Computed values

According to HSE06, Ca<sub>3</sub>MgHg<sub>4</sub>As<sub>4</sub> (P1) has a theoretical E<sub>gap</sub> of 0.47 eV.

At the HSE06 level, CdZnSeTe(010) surface (Cc) (4.3 Å thick) shows a theoretical E<sub>gap</sub> of 3.02 eV.

According to vdW-DF-cx, Tl2MnBr4Cl2 (I4/mmm) has a theoretical E<sub>gap</sub> of 0.44 eV.

At the HSE06 level, a film with its surfaces parallel to the (0001) planes of AuCu<sub>2</sub>Sn<sub>4</sub> (~9 Å thick, indexed on the ordered crystal's axes, outermost Sn replaced by In) shows a theoretical E<sub>gap</sub> of 0.00 eV.